First-principles data

When Mo4GaGeC2 (11-20) (#187) (7.7 Å film) is calculated with HISS, the calculated bandgap energy is 0.0 eV.

We ran r2SCAN on neutral interstitial Ga (Ga(i)) in Zr2Cu2Ga3 (#11) (28-atom cell, from the pure elements) and found that its formation energy E_f is 1.1 eV.

We ran HSE06 on InAl2B2As5 (#8) and found that its shortest interatomic distance is 2.092 Å.

When GdAgSi (#189) is calculated with PBEsol, the bulk elastic modulus is 96 GPa.

We ran HSE12 on the (110) surface of Zr5TiZn4 (P4/mmm) (9.2 Å film) and found that its calculated bandgap energy is 0.0 eV.

When ZrTi4Co (#123) is calculated with PBEsol, the lattice parameter along the a axis is 2.950 Å and the length of lattice vector c is 11.13 Å.

We ran r2SCAN+D3(BJ) on In2AlNP2 (010) (#44) (9.8 Å film) and found that its conduction band minimum below the vacuum level is 4.2 eV.

When Pd substituting for Cu in Cu2O3 (Fdd2) (1 in 12) is calculated with vdW-DF2 (remark: doubtful: it includes the strain energy of another functional's geometry), the ΔE_sub is 0.3 eV.